Formula  Symmetry  System  Theory  Remark  Result
tetragonal Ba<sub>2</sub>Hg  #139  In on the Hg site, 1 in 9  DFT-PBEsol  -  N(E) within ~0.4 eV of E<sub>F</sub> 0.929 states/eV per atom
tetragonal SrRh<sub>2</sub>P<sub>2</sub>  #139  S on the P site, 1 in 10  r²SCAN+SOC  doubtful: it includes the strain energy of another functional's geometry  ΔE<sub>sub</sub> 0.05 eV
Zr5Ni4Al  P4/m  Sc substituting for Zr (4-fold site), 1 in 15  DFT-r2SCAN  -  ΔE<sub>sub</sub> -0.14 eV
Ba7Sr4Ca  P-3m1  (10-10) surface, 11.7 Å film  HSE03  doubtful: it includes the strain energy of another functional's geometry  E<sub>surf</sub> 0.37 J/m^2